Calculated properties

Within r2SCAN, from the optical spectrum, AgCuHgGaS4 (space group I-4, No. 82) (wavelength: 1064, thickness: 10) is found to have an intraband plasma frequency of 2.54 eV.
CsSc2TaO6 (space group R-3) (temperature: 300) was studied in Boltzmann equation in PET-MAD, on a structure that the potential relaxed and DFT didn't, where its isotropic average of the lattice thermal conductivity κl at 300 K from MLP-based BTE calculations equals 3.64 W/m·K, its lattice contribution to the thermal conductivity at 300 K, maximum over all directions (Boltzmann transport, machine-learnt potential) equals 4.98 W/m·K, its phonon thermal conductivity κph in the direction where it is lowest, from the Boltzmann equation with an ML potential at 300 K equals 0.96 W/m·K, its max-to-min anisotropy ratio of the phonon thermal conductivity at 300 K from BTE calculations with a machine-learned force field equals 5.17, its average lattice thermal conductivity without isotope scattering at 300 K from the Boltzmann transport equation with a machine-learned interatomic potential equals 3.64 W/m·K and its average phonon linewidth as a percentage of frequency at 300 K from a BTE calculation with a machine learning potential (MLP) equals 2.20 %.
CdI2-type nickel(IV) oxide was studied in AMSET without the carriers' screening of phonons (r2SCAN's bands fitted to HSE06's, with spin-orbit coupling), where its POP share of the total hole scattering rate at 600 K (pure crystal) equals 54 %, its p-type power factor anisotropy at 600 K (AMSET, best-axis peak over worst-axis value at the same doping) equals 1.0, its peak thermoelectric power factor (PF) for holes along the most favorable axis calculated with AMSET at 600 K equals 34.1 μW/(cm K²), its AMSET electrical conductivity at 600 K for a hole concentration of 10¹⁹ cm⁻³ equals 11 S/cm and its AMSET-calculated mobility at 600 K for a hole concentration of 10¹⁹ cm⁻³ equals 7 cm²/Vs.
Within r2SCAN, the (10-10) surface plane of PbTi2SnO6 (space group R3m, No. 160) is found to have a surface energy of 0.79 J/m².